First-principles data

orthorhombic HfGe in Pnma, dilute-limit As incorporation by r²SCAN => enthalpy of solution of As -0.06 eV, As solution enthalpy at saturation 0.94 eV, ΔV per As atom 1.4 Å³
BeTe in F-43m by derived from HSE06, and from the study of doping limits (r2SCAN, against HSE06's band edges) => separation of the n-type and p-type Fermi-level pinning energies 3.01 eV
BaPt5 in P6/mmm, (10-10) surface by r²SCAN => E_ad of H using r²SCAN -0.726 eV, adsorption energy of CO calculated with the r²SCAN functional -2.52 eV, atomic hydrogen adsorption energy minus CO adsorption energy from the r²SCAN meta-GGA 1.80 eV
cubic Nb6NiRh in Pm-3 by r²SCAN => bulk modulus 203 GPa